Calculated properties

Q: What does rev-vdW-DF2 give for the band of the Si-O stretch of OH bonded to Si (mixed with the motion of the slab's own bonds; bend of OH bonded to Si; the lower in wavenumber of 2 such; 3 modes per cell) at the reacting site after the step O-H* + HfCl4 → O-HfCl3* + HCl on amorphous SiO2 surface carrying 4.1 × 10¹⁴ OH/cm² (1.5 nm² surface cell) (remark: one small patch, and a learned potential made the glass; the product may have lower forms)?
A: The average bond length for the stretching mode is 1.619 Å.

Q: What does rev-vdW-DF2 give for the band of the Si-H stretch of SiH bonded to Ge and two Si (one mode per cell) at the reacting site before the step GeH3* → GeH* + H2(g) (at two bonded surface atoms (Ge-GeH3 and Ge-H)) on otherwise H-covered Si(110) (1.3 nm² cell)?
A: The average bond length for the stretching mode is 1.507 Å.